a Ca3PbH2(1 1 0) slab (Cmcm) (d_slab = 20.8 Å) was studied in PBEsol, where its electron affinity equals 2.85 eV.

Within rev-vdW-DF2, an YSc4(1 1 0) slab (I4/mmm) (d_slab = 7.0 Å) (remark: doubtful: it includes the strain energy of another functional's geometry) is found to have a surface energy of 1.20 J/m2.

A (0001) slab of Ag3Ga2 (≈11-Å-thick layer) was studied in LDA, where its density of states within about 0.2 eV of the Fermi level equals 0.272 states/eV per atom.

Within r2SCAN+SOC, a WC-type RuB(11-20) slab (d_slab = 5.7 Å) is found to have a theoretical band gap of 0.00 eV.

a Ba2Au2Sn(1 0 0) slab (Immm) (d_slab = 9.5 Å) was studied in r2SCAN, where its work function equals 2.71 eV.

Within vdW-DF3-opt2, ordered Mg0.5Cd0.5Se0.25Te0.75 (Pm) is found to have a volume of 32.7 Å³/atom.

Within r2SCAN+D3(BJ)-ATM, F(O) (site 2 of 2) in 9R-BaRuO3 (R-3m) (1 of 18 replaced) (remark: doubtful: it includes the strain energy of another functional's geometry) is found to have a substitution energy of -1.02 eV.

Ti(Ru) in orthorhombic RuB2 (1 of 8 replaced) was studied in BEEF-vdW, where its density of states within about 0.4 eV of the Fermi level equals 0.244 states/eV per atom.

an InCu3O2(1 1 0) slab (Cmce) (d_slab = 11.4 Å) was studied in HISS, where its theoretical smallest direct gap equals 1.376 eV.

ordered CrTa0.5Nb0.5C2 (R-3m) was studied in r2SCAN+rVV10, where its magnetic moment equals 0.57 μB/atom.

The (001) surface of Pd6Au5In (Immm) (18.7 Å film) was studied in r2SCAN (remark: doubtful), where its density of states within about 0.2 eV of the Fermi level equals 0.413 states/eV per atom.

Within PBEsol, a Ta5W4Pt(1 0 1) slab (P4/mmm) (d_slab = 12.7 Å) is found to have a theoretical band gap of 0.00 eV.

A neutral Hf vacancy (next to 4 S and 2 Se) in a sheet of Hf5S8Se2 (30-atom cell) was studied in r2SCAN+D3(BJ) (remark: doubtful: the moment doesn't fit the electron count, so bands are partly filled on this k-mesh), where its net spin moment of the cell equals 0.669 μB and its largest spin moment on one atom equals 0.397 μB.

Ca2ScAgTe4 (P2/m) was studied in r2SCAN, where its formation energy equals -1.35 eV/atom.

Within r2SCAN, Sn2PbSi3C4Ge2 (P1) is found to have a volume of 16.9 Å³/atom.

Ba2EuCu6Al3 (C2/m) was studied in r2SCAN, where its formation energy equals -0.23 eV/atom.